Calculated properties

Bi₂MgSc₆ (P6̄2m) by DFT-r2SCAN -> scandium 3d occupation number per atom 1.9, normalized first moment of the occupied Sc 3d projected density of states about E_F -1.10 eV, bismuth 6s occupation number per atom 1.7, normalized first moment of the occupied Bi 6s projected density of states about E_F -11.51 eV, bismuth 6p occupation number per atom 4.0, normalized first moment of the occupied Bi 6p projected density of states about E_F -3.15 eV
C₂₄H₃₂N₆NiO₁₂ (P1̄) by r2SCAN+rVV10 -> nitrogen 2p occupation number per atom 3.5, centroid of the occupied N 2p PDOS (E_VBM = 0) -5.97 eV, hydrogen 1s occupation number per atom 0.6, centroid of the occupied H 1s PDOS (E_VBM = 0) -6.44 eV, nickel 3d occupation number per atom 8.3, centroid of the occupied Ni 3d PDOS (E_VBM = 0) -1.44 eV
Al₈Ga₂Pd₃ (Cmmm) by DFT-r2SCAN -> palladium 4d occupation number per atom 9.3, normalized first moment of the occupied Pd 4d projected density of states about E_F -4.71 eV, gallium 4s occupation number per atom 1.0, normalized first moment of the occupied Ga 4s projected density of states about E_F -7.66 eV, gallium 4p occupation number per atom 2.6, normalized first moment of the occupied Ga 4p projected density of states about E_F -4.27 eV
C₁₄H₁₆Cl₂N₂O₆ (P1̄) by r2SCAN+rVV10 -> carbon 2p occupation number per atom 2.5, centroid of the occupied C 2p PDOS (E_VBM = 0) -5.37 eV, hydrogen 1s occupation number per atom 0.6, centroid of the occupied H 1s PDOS (E_VBM = 0) -5.68 eV, oxygen 2p occupation number per atom 4.6, centroid of the occupied O 2p PDOS (E_VBM = 0) -4.09 eV
Cu₃IrNi₄ (P2/c) by DFT-r2SCAN -> nickel 3d occupation number per atom 8.8, normalized first moment of the occupied Ni 3d projected density of states about E_F -2.00 eV, iridium 5d occupation number per atom 8.2, normalized first moment of the occupied Ir 5d projected density of states about E_F -3.31 eV, copper 3d occupation number per atom 9.7, normalized first moment of the occupied Cu 3d projected density of states about E_F -3.05 eV
Al₆GaAg₃ (P3̄m1) by DFT-r2SCAN -> aluminum 3p occupation number per atom 2.2, normalized first moment of the occupied Al 3p projected density of states about E_F -4.34 eV
VCe₂O₂Se₂ (C2/m) by DFT-r2SCAN -> oxygen 2p occupation number per atom 4.7, centroid of the occupied O 2p PDOS (E_VBM = 0) -5.08 eV, selenium 4p occupation number per atom 4.7, centroid of the occupied Se 4p PDOS (E_VBM = 0) -3.61 eV
Au₂Cu₄Y₃ (C2/m) by DFT-r2SCAN -> yttrium 4d occupation number per atom 2.2, normalized first moment of the occupied Y 4d projected density of states about E_F -2.54 eV, copper 3d occupation number per atom 9.7, normalized first moment of the occupied Cu 3d projected density of states about E_F -3.03 eV, gold 5d occupation number per atom 9.6, normalized first moment of the occupied Au 5d projected density of states about E_F -5.30 eV
NiCuS₄ (C2/c) by r2SCAN+rVV10 -> copper 3d occupation number per atom 9.6, normalized first moment of the occupied Cu 3d projected density of states about E_F -3.20 eV, nickel 3d occupation number per atom 8.7, normalized first moment of the occupied Ni 3d projected density of states about E_F -2.18 eV, sulfur 3p occupation number per atom 4.4, normalized first moment of the occupied S 3p projected density of states about E_F -4.61 eV
C₁₈H₁₀F₄I₂OS (P1̄) by r2SCAN+rVV10 -> sulfur 3p occupation number per atom 2.8, centroid of the occupied S 3p PDOS (E_VBM = 0) -4.77 eV, iodine 5p occupation number per atom 4.8, centroid of the occupied I 5p PDOS (E_VBM = 0) -1.70 eV, fluorine 2p occupation number per atom 5.2, centroid of the occupied F 2p PDOS (E_VBM = 0) -6.34 eV
ZrK₂F₆ (C2/c) by DFT-r2SCAN -> potassium 3p occupation number per atom 6.0, centroid of the occupied K 3p PDOS (E_VBM = 0) -9.45 eV, zirconium 4d occupation number per atom 1.5, centroid of the occupied Zr 4d PDOS (E_VBM = 0) -2.90 eV, fluorine 2p occupation number per atom 5.6, centroid of the occupied F 2p PDOS (E_VBM = 0) -1.54 eV
ZnNiSc₂ (P4/mmm) by DFT-r2SCAN -> scandium 3d occupation number per atom 2.1, normalized first moment of the occupied Sc 3d projected density of states about E_F -1.78 eV, nickel 3d occupation number per atom 8.9, normalized first moment of the occupied Ni 3d projected density of states about E_F -1.91 eV, zinc 3d occupation number per atom 9.9, normalized first moment of the occupied Zn 3d projected density of states about E_F -7.37 eV